At the r2SCAN meta-GGA level, the (11-20) surface of ScCuSi in P-62m shows a surface formation energy of 1.9 J m-2. At the r2SCAN+rVV10 level, a (001) slab of CaNdAlO₄ in I4mm (remark: may be polar) shows a surface formation energy of 1.6 J m-2. At the r2SCAN+rVV10 level, a (001) slab of anticotunnite Cs₂Se shows a surface formation energy of 0.3 J m-2. At the r2SCAN meta-GGA level, a (001) slab of Hf₄CN in Imma shows a surface formation energy of 1.9 J m-2. At the r2SCAN+rVV10 level, a (131) slab of B33 ZrPt shows a surface formation energy of 2.2 J m-2. According to r2SCAN+rVV10, a (170) slab of LaPdCd₂ in Cmcm has a surface formation energy of 1.3 J m-2. At the r2SCAN meta-GGA level, a (001) slab of monoclinic double perovskite Sr₂YNbO₆ shows a surface formation energy of 1.1 J m-2. According to r2SCAN meta-GGA, a (102) slab of Ti₅GeSi₂ in I4/mcm has a surface formation energy of 2.0 J m-2. According to r2SCAN meta-GGA, a (11̄2) slab of Hf₃TiO₈ in P1̄ has a surface formation energy of 1.2 J m-2. At the r2SCAN meta-GGA level, a (011) slab of Ca₂UO₅ in P2₁/c shows a surface formation energy of 0.9 J m-2. According to r2SCAN meta-GGA, a (112̄1) slab of Y₅Ga₃ in P6₃/mcm has a surface formation energy of 1.2 J m-2. According to r2SCAN+rVV10, a (010) slab of Mg₃CdO₄ in Pmn2₁ has a surface formation energy of 1.4 J m-2. At the r2SCAN meta-GGA level, the (10-11) surface of ZrFe3 in R-3m shows a surface formation energy of 2.4 J m-2. According to r2SCAN meta-GGA, a (112̄0) slab of Mg₃BiSb in P3m1 has a surface formation energy of 0.6 J m-2. According to r2SCAN meta-GGA, a (312) slab of DyCu₄Zn₂ in I4/mmm has a surface formation energy of 1.5 J m-2. According to r2SCAN+rVV10, the (10-3) surface of SnSe3 in P21/m has a surface formation energy of 0.3 J m-2. According to r2SCAN meta-GGA, the (01-12) surface of TbScAgGa3 in P3m1 has a surface formation energy of 1.2 J m-2. At the r2SCAN+U level, the (201) surface of Mn2GeO4 in Pnma (remark: may be polar) shows a surface formation energy of 1.0 J m-2. At the r2SCAN meta-GGA level, a (001) slab of Sc₅MgIn₂ in P4/mmm shows a surface formation energy of 1.2 J m-2. At the r2SCAN meta-GGA level, a (021) slab of monazite-type SrSeO₄ shows a surface formation energy of 0.5 J m-2. At the r2SCAN meta-GGA level, a (213̄0) slab of NiAs-type PtSn in P6₃/mmc shows a surface formation energy of 1.1 J m-2. According to r2SCAN meta-GGA, the (141) surface of Cu3SeBr2 in Imm2 has a surface formation energy of 0.2 J m-2. At the r2SCAN meta-GGA level, the (010) surface of Ag3SnTe3 in P21/c shows a surface formation energy of 0.1 J m-2. According to r2SCAN meta-GGA, a (0001) slab of Ba₄TiSn₃Si₁₂O₃₆ in P312 has a surface formation energy of 1.7 J m-2.